{"compound": "CuHg₂AlSeS₃", "space_group": "No. 8", "method": "r2SCAN", "crystal density [g/cm³]": 6.096, "mean nearest-neighbor separation [Å]": 2.366, "lattice parameter a [Å]": 7.977, "unit-cell parameter b [Å]": 7.889, "length of lattice vector c [Å]": 7.012, "β angle of the conventional unit cell [degrees]": 124.6}
{"compound": "ordered LuP₀.₇₅Sb₀.₂₅", "space_group": "No. 65", "method": "PBEsol", "crystal density [g/cm³]": 8.705, "mean nearest-neighbor separation [Å]": 2.747, "lattice parameter a [Å]": 7.935, "unit-cell parameter b [Å]": 11.18, "length of lattice vector c [Å]": 3.932, "average of the 6 shortest interatomic distances from the Lu site [Å]": 2.795}